| formula | space group | theory | result |
|---|---|---|---|
| CuNd4Te3 | #65 | r²SCAN | density 6.88 g cm⁻³; E_compound − E_competing phases 37 meV/atom; DOS(E_F) 0.68 per eV per atom |
| Y4Ge3 | #220 | r2SCAN+rVV10 | density 5.56 g cm⁻³; E_compound − E_competing phases -31 meV/atom; cohesive energy E_c 5.25 eV atom⁻¹; DOS(E_F) 0.06 per eV per atom |
| HgAg2SiSe2S2 | #5 | r²SCAN | density 5.80 g cm⁻³; E_compound − E_competing phases 37 meV/atom; cohesive energy E_c 3.09 eV atom⁻¹ |
| Pt6Ca2Ge | #12 | r²SCAN | density 13.55 g cm⁻³; E_compound − E_competing phases 18 meV/atom; cohesive energy E_c 5.48 eV atom⁻¹; DOS(E_F) 0.33 per eV per atom |
| SiTe | #36 | r2SCAN+D4 | density 4.46 g cm⁻³; E_compound − E_competing phases 63 meV/atom |
| Mn6Fe7 | C2/m | r²SCAN | density 7.38 g cm⁻³; E_compound − E_competing phases 100 meV/atom; cohesive energy E_c 3.90 eV atom⁻¹; DOS(E_F) 0.66 per eV per atom |
| V5GeSi2 | #140 | PBEsol | density 6.10 g cm⁻³; E_compound − E_competing phases 41 meV/atom; DOS(E_F) 0.58 per eV per atom |
| Ti2ZnMgO6 | #146 | r²SCAN | density 4.55 g cm⁻³; E_compound − E_competing phases 4 meV/atom; cohesive energy E_c 5.91 eV atom⁻¹ |